When a single Cu adatom on 1 ML pseudomorphic Cu/Pt(111) is calculated with r²SCAN+rVV10 (remark: the added element's arrangement is assumed), the shortest distance to an Cu atom at the transition state of the lowest-barrier hop is 2.30 angstrom, the adatom z coordinate at the saddle point of the easiest hop, with the clean surface's topmost atom at z = 0 is 1.60 angstrom, the q_Bader at the saddle point of the easiest hop is -0.02 e and the abs(μ_spin) on the adatom (Hirshfeld, easiest-hop saddle) is 0.00 μ_B.

When a single S adatom on Cu(100) is calculated with r²SCAN+rVV10, the shortest distance to an Cu atom at the transition state of the lowest-barrier hop is 2.14 angstrom, the adatom z coordinate at the saddle point of the easiest hop, with the clean surface's topmost atom at z = 0 is 1.70 angstrom, the q_Bader at the saddle point of the easiest hop is -0.65 e and the abs(μ_spin) on the adatom (Hirshfeld, easiest-hop saddle) is 0.00 μ_B.